Computed values

compound & case & theory & remark & result \\
\hline
reaction Sc(Me-amd)3* → Sc(CH3NC(CH3)NCH2)(Me-amd)2* + H* on Al/Sc-terminated Al3Sc(111) & Me-amd: N,N'-dimethylacetamidinate & optB88-vdW//rev-vdW-DF2 & the same calculation in rev-vdW-DF2 missed its lab check & transition-state energy relative to the adsorbed reactant 0.97 eV; transition-state level on the energy profile, with the gas-phase reactant as zero -1.83 eV \\
hexafluorobutadiene adsorbed on bare NiSi(010), in the setting Pnma, whose b is the shortest axis & coverage 0.89 per nm², reacted: split into C4F5 (on Ni and Si) and F (on Si), 1 C-F bond opened & vdW-DF2 & not checked against measurements; the thin slab distorts; the surface is metastable, as it has a lower form; other products may be lower & ΔE$_{ads}$, reactive, from the gas phase (exothermic < 0) -3.64 eV \\
Mo(110) slab with a p(2×1) array of O adatoms in threefold-coordinated hollows (½ monolayer) & C atom (in C6H13S; bonded to 2 H and 2 C; C-C 1.52 Å; one of 3 alike) of reacted HexSH (split into C6H13S (on Mo) and H (on Mo)), coverage 0.89 per nm² & r²SCAN+rVV10 & other products may be lower & bond length d(C-H) 1.10 Å; z − z(top heavy atom of the adsorbate-free surface) 2.6 Å \\
pristine InP(110) & surface In atom (bonded to 3 P, and to Cl of the adsorbate; 0.4 Å below the adsorbate-free surface's top heavy atom; one of 2 alike) beside intact adsorbed HfCl4, coverage 0.68 per nm² & r²SCAN on r²SCAN+rVV10 geometries & - & Q$_{Bader}$ of In (ground state) 0.97 e; q$_{Bader}$(In) with the core hole (hole charge included) 1.13 e \\